Se4 Y5 (I4/m), wavelength: 633, thickness: 10; DFT-PBEsol; chroma 8; solar absorptivity of a planar surface 43 %; daylight transmittance at a film thickness of 10 nm 46 %; width of the energy window where the principal components of Re ε differ in sign 0.00 eV; reflectance difference between polarizations at 633 nm 2 points; average C_abs/V of a small sphere in water (λ = 400–700 nm) 37.3 μm² per μm³
Hg1 Y2 Zn3 (P6/mmm), wavelength: 633, thickness: 10; DFT-PBE; chroma 9; solar absorptivity of a planar surface 41 %; daylight transmittance at a film thickness of 10 nm 44 %; width of the energy window where the principal components of Re ε differ in sign 0.00 eV; reflectance difference between polarizations at 633 nm 10 points
YPt2Ga2 (I4/mmm), wavelength: 633, thickness: 10; DFT-PBE; chroma 20; solar absorptivity of a planar surface 34 %; VLT of a 10 nm film 49 %; width of the energy window where the principal components of Re ε differ in sign 0.00 eV
CsMg4SnSb2 (P4/mmm), wavelength: 633, thickness: 10; DFT-r2SCAN; chroma 18; solar absorptivity of a planar surface 70 %; VLT of a 10 nm film 76 %; width of the energy window where the principal components of Re ε differ in sign 0.00 eV